An In atom (bonded to 6 O at 2.05 to 2.56 Å) in a-InGaZnO<sub>4</sub> model prepared by cooling at 3 K/ps (pristine, quenched model 2) was studied in LAK on r²SCAN geometries (remark: such values missed their lab check, which had only other elements; a learned potential made the glass), where its ¹¹⁵In C_Q equals 313 MHz.